Simulation summary

We ran HSE06 on r²SCAN geometries on an O atom (bonded to 2 In and 1 Ga; 3.88 Å from the defect) at an O vacancy (charge 0; the missing O was bonded to 1 In, 1 Ga and 2 Zn; nearest metals Ga at 1.6 Å, In at 1.7 Å, Zn at 2.4 Å, Zn at 2.5 Å and Zn at 3.5 Å) in amorphous 4:1:1 indium-gallium-zinc oxide (remark: such values missed their lab check; a learned potential made the glass) and found that its oxygen-17 quadrupolar coupling C_Q is 5.21 MHz.
We ran transition-state theory on r²SCAN+rVV10 on Mo(CO)6 adsorbed on pristine W(110) (slab cell with a surface area of 1.13 nm²) (remark: the adsorbed molecule has a nearly broken bond) and found that its Arrhenius activation energy Ea,des for desorption of the intact molecule, T = 250 °C is 5.56 eV, its log10 A (s⁻¹), molecular desorption, 250 °C is 19.9, its log10 k_des (k_des in s⁻¹) for desorption of the intact molecule at 150 °C is -46.4, its log10 k_des (k_des in s⁻¹) for desorption of the intact molecule at 250 °C is -33.7, its log10 k_des (k_des in s⁻¹) for desorption of the intact molecule at 350 °C is -25.1 and its log10 k_des (k_des in s⁻¹) for desorption of the intact molecule at 450 °C is -18.9.
When dissociative ionization of gaseous MnO(OH) into Mn(OH) + O⁺ + 2 e⁻ by electron impact is calculated with ωB97M-V//ωB97X-D3(BJ) (remark: not checked against measurements; spin-contaminated), the thermochemical threshold at 0 K is 17.93 eV.
When the gas-phase reaction TiCl3(NEt2) → TiCl2(NEt2) + Cl is calculated with a collision-limit estimate on r²SCAN-D4//PBE0-D3(BJ) (remark: not checked against measurements), the log10 of an upper bound on the high-pressure rate constant in s⁻¹ at 200 °C is -30.3, the log10 of an upper bound on the high-pressure rate constant in s⁻¹ at 300 °C is -22.1 and the log10 of an upper bound on the high-pressure rate constant in s⁻¹ at 400 °C is -16.3.
When gaseous IrCl3Br⁻ (anion of: bromotrichloroiridium) is calculated with ωB97M-V//ωB97X-D3(BJ), the spin degeneracy of the electronic ground state is 3.
When the protonolysis reaction PtCl2(CO)2 + CH3CH(CH3)OH → Pt(CH3CH(CH3)O)Cl(CO)2 + HCl in the gas phase is calculated with PW6B95-D3(BJ)//ωB97X-D3(BJ) (remark: the same calculation in ωB97M-V missed its lab check on activation energies), the enthalpy of the singlet transition state for step 1 of 2 relative to the separated reactants at 298 K is 88.1 kJ/mol.
We ran r²SCAN on r²SCAN+rVV10 geometries on the reaction S-S + HF → S-F + H-S of one molecule with one S-S bond in GeS2 glass (at one 2.05 Å bond picked for a low transition state and as typical, with the attacked S bonded to 1 S and 1 Ge, and the leaving S to 1 S and 1 Ge at an angle of 100° to the bond) (remark: not checked against measurements; a learned potential made the glass) and found that its E(pre-reaction complex) − E(empty glass) − E(free molecule) is -0.26 eV.
We ran HSE06 on r²SCAN+rVV10 geometries on vacancy-compensated antipolar Pbca-Hf0.5Zr0.5O2 (3.12 cation% Y, 3.12 cation% Gd, 1.56% of O sites vacant) (cell and ions relaxed to zero stress, single Hf15Zr15YGdO63 SQS cell) (remark: not checked against measurements; 4f levels left out) and found that its HOMO offset relative to the polar orthorhombic Pca2_1 phase, with levels aligned at the anions is -0.09 eV and its CBM relative to the polar Pca21 phase's CBM, anion-aligned is 0.06 eV.